Computed values

A15 Nb3Au (111) on hexagonal La (0001); r2SCAN+rVV10; work of separation per unit area 2.91 J m-2; minimum distance across the interface d_min 2.95 Å; contact potential difference Φ(film) − Φ(substrate) 0.723 eV
hexagonal MoTe2 (0001) on orthorhombic MoO3 (100); r2SCAN+rVV10; work of separation per unit area 0.250 J m-2; minimum distance across the interface d_min 3.23 Å; interface dipole Δ -1.63 eV
Fm-3m HfO2(111) on P-3m1 Mg3Nb6O11(10-10), fit 2; r2SCAN+rVV10; work of separation per unit area 2.26 J m-2; minimum distance across the interface d_min 2.01 Å; interface dipole Δ -0.112 eV
3C-Ag (111) on cubic Laves phase YRh2 (111); r2SCAN+rVV10; work of separation per unit area 2.46 J m-2; minimum distance across the interface d_min 2.75 Å; contact potential difference Φ(film) − Φ(substrate) 0.803 eV
tetragonal Mo5Si3 (100) on cubic TiC (100); r2SCAN+rVV10; work of separation per unit area 3.11 J m-2; minimum distance across the interface d_min 2.12 Å; contact potential difference Φ(film) − Φ(substrate) -0.330 eV
hexagonal CuI (11-20) on tetragonal NbO2 (101); r2SCAN+rVV10; work of separation per unit area 0.489 J m-2; minimum distance across the interface d_min 1.95 Å; interface dipole Δ -0.0649 eV
I4/mmm Ba4As2O(101) on P-3m1 CaMg2Sb2(0001); r2SCAN+rVV10; work of separation per unit area 0.982 J m-2; minimum distance across the interface d_min 1.90 Å; interface dipole Δ -1.38 eV
kesterite-type Cu2ZnGeTe4 (100) on layered hexagonal MgMoN2 (10-12); r2SCAN+rVV10; work of separation per unit area 1.07 J m-2; minimum distance across the interface d_min 1.87 Å; interface dipole Δ -0.205 eV
Pm-3m ZrRh3(111) on P63/mmc Ta2GaC(0001); r2SCAN+rVV10; work of separation per unit area 5.52 J m-2; minimum distance across the interface d_min 2.51 Å; contact potential difference Φ(film) − Φ(substrate) -0.469 eV
cubic NdSe (100) on hexagonal Ru (10-10); r2SCAN+rVV10; work of separation per unit area 3.09 J m-2; minimum distance across the interface d_min 2.55 Å; contact potential difference Φ(film) − Φ(substrate) -2.13 eV
rhombohedral Ga3PO7 (11-20) on NaCl-type KI (100); r2SCAN+rVV10; work of separation per unit area 0.681 J m-2; minimum distance across the interface d_min 2.49 Å; interface dipole Δ 2.64 eV
Ni(001) on GeO2(0001) (quartz structure); r2SCAN+rVV10 (remark: this method failed a lab check: a work of adhesion's change between two substrates); interface separation energy 1.30 J m-2; adhesion work (no more than twice the surface energy of the metal) 1.30 J m-2; Young contact angle θ_Y 124 deg
Fm-3m YP(100) on P3121 IrGe4(10-10); r2SCAN+rVV10; work of separation per unit area 1.43 J m-2; minimum distance across the interface d_min 2.38 Å; contact potential difference Φ(film) − Φ(substrate) -0.643 eV
hexagonal Ta2AlC (0001) on Pu2C3-type Y2C3 (100); r2SCAN+rVV10; work of separation per unit area 3.28 J m-2; minimum distance across the interface d_min 2.08 Å; contact potential difference Φ(film) − Φ(substrate) 1.44 eV
tetragonal TiGa3 (112) on orthorhombic Nb3B4 (001); r2SCAN+rVV10; work of separation per unit area 3.71 J m-2; minimum distance across the interface d_min 2.66 Å; contact potential difference Φ(film) − Φ(substrate) 0.163 eV
hexagonal Pt2B (0001) on tetragonal CsN3 (100); r2SCAN+rVV10 (remark: this method failed a lab check: work of separation); work of separation per unit area 0.698 J m-2
Fm-3m Xe(111) on P63/mmc MoSe2(0001); r2SCAN+rVV10; work of separation per unit area 0.165 J m-2; minimum distance across the interface d_min 3.95 Å; interface dipole Δ -0.0986 eV
trigonal Si3N4 (10-10) on hexagonal CaP (10-10); r2SCAN+rVV10; work of separation per unit area 2.77 J m-2; minimum distance across the interface d_min 2.19 Å; interface dipole Δ 1.83 eV
hexagonal Ta2AlC (0001) on orthorhombic CoB (001); r2SCAN+rVV10; work of separation per unit area 6.96 J m-2; minimum distance across the interface d_min 2.39 Å; contact potential difference Φ(film) − Φ(substrate) -0.0564 eV
P63/mmc MoS2(0001) on P-4m2 AlInP2(112) [zincblende (110)]; r2SCAN+rVV10; work of separation per unit area 0.266 J m-2; minimum distance across the interface d_min 3.28 Å; interface dipole Δ 0.0562 eV
cubic Fe (110) on face-centered cubic Au (111), lattice match 3; r2SCAN+rVV10; work of separation per unit area 3.34 J m-2; minimum distance across the interface d_min 2.50 Å; contact potential difference Φ(film) − Φ(substrate) -0.507 eV
hexagonal GaN (10-10) on tetragonal CaMoO4 (101); r2SCAN+rVV10; work of separation per unit area 1.00 J m-2; minimum distance across the interface d_min 1.94 Å; interface dipole Δ 1.62 eV
face-centered cubic Rh (100) on fcc Cu (100); r2SCAN+rVV10; work of separation per unit area 3.95 J m-2; minimum distance across the interface d_min 2.38 Å; contact potential difference Φ(film) − Φ(substrate) 0.621 eV
tetragonal Sn (110) on trigonal Ti3O (10-11); r2SCAN+rVV10; work of separation per unit area 3.12 J m-2; minimum distance across the interface d_min 2.70 Å; contact potential difference Φ(film) − Φ(substrate) 1.01 eV